Simulation summary

When SrBa3 (#194) is calculated with PBEsol, the density of states N(E) averaged over approximately EF ± 0.4 eV is 1.650 states/eV per atom.

When a two-dimensional crystal of TiWTe3Se is calculated with r²SCAN (remark: doubtful), the electron work function is 5.14 eV.

When Ga4Se3S3 (#1) is calculated with PBE, the me* is 0.18 m₀.

We ran rSCAN on MoW2Re (Ama2) and found that its density of states N(E) averaged over approximately EF ± 0.4 eV is 0.697 states/eV per atom.

When a neutral vacancy on the tin sublattice (V_Sn) in SnZrBa2O6 (#225) (40-atom cell) is calculated with r²SCAN, the mean outward relaxation of the nearest neighbours around the defect is 0.102 Å and the largest displacement of a host atom is 0.102 Å.

We ran r²SCAN+D3(BJ) on NbW2ReS8 (Pmm2) and found that its formation energy per atom is -0.93 eV per atom.

When arsenic substituting for tin (As_Sn) in SnHgMg6 (#123) (1 in 4) is calculated with PW91, the density of states N(E) averaged over approximately EF ± 0.4 eV is 0.361 states/eV per atom.

When silicon substituting for arsenic (Si_As) in NbTaAsP (#44) (1 in 9) is calculated with PBE, the density of states N(E) averaged over approximately EF ± 0.4 eV is 0.265 states/eV per atom.

When a neutral vacancy on the scandium sublattice (V_Sc) (site 1 of 3) in InSc6N7 (#12) (28-atom cell) is calculated with LDA (remark: doubtful), the total spin moment per cell is 0.003 μ_B and the maximum local spin moment is 0.001 μ_B.

When MnP-type palladium monosilicide (#62) is calculated with PBE, the density of states N(E) averaged over approximately EF ± 0.2 eV is 0.287 states/eV per atom.

We ran PBEsol on Mg4Li4As3P (#215) and found that its me* is 0.29 m₀.

We ran HSE06@PBE on ZnCd3Se3S (#6) and found that its calculated bandgap energy is 1.48 eV.

We ran r²SCAN+D4 on the ZnMgSe2 (11-20) surface (#156) (10.4 Å film) (remark: doubtful: it includes the strain energy of another functional's geometry) and found that its surface energy γ is 0.50 J m-2.

We ran PET-OMat-S (machine-learned potential) on Bi2TaNb3Ge4Sb2 (I4mm) and found that its average volume per atom is 20.1 A^3/atom.

When YAl3N4 (Cm) is calculated with PBE, the closest atom–atom distance is 1.871 Å.

We ran PET-OMAD-S+D3(BJ) (machine-learned potential) on a neutral vacancy on the cadmium sublattice (V_Cd) in CdMgGe2As4 (#82) (32-atom cell, from the pure elements) and found that its energy of formation is 1.48 eV.